1. La3FeGaS7 (P6_3), ferromagnetic: r2SCAN theoretical E_g 0.0 eV
2. Rh6NiPt (Cmmm): HSE03 theoretical E_g 0.0 eV
3. TiMo3 (Fm-3m), pressure: 5 GPa: HSE06 theoretical E_g 0.0 eV
4. InSn3 (I-42d): HSE12+SOC theoretical E_g 0.0 eV
5. Ag3Mn3VS8 (R-3m), cell parameters taken from Ag3Mn3VSe8: PBEsol theoretical E_g 0.0 eV
6. ordered Hf0.75Ti0.25Te2 (C2/m): HSE06 theoretical E_g 0.0 eV
7. CI4 (I-42m), +1.6% axial strain along [110] at fixed cross-section: rev-vdW-DF2 theoretical E_g 0.7 eV
8. GeAsS3 (C2/m): HSE06 theoretical E_g 2.3 eV
9. Ga2AlP3 (Cm), Cm ordered phase, 39% dissimilar pairs: PBE0@PBE theoretical E_g 2.9 eV
10. LaScAg2Cd2P4 (P3m1): HSE06 theoretical E_g 1.1 eV
11. Na2AlGaSSe3 (P1): HSE06 theoretical E_g 3.5 eV
12. BaLa2O4 (Cmcm), +0.75% uniaxial strain along [100]: r2SCAN0 theoretical E_g 5.0 eV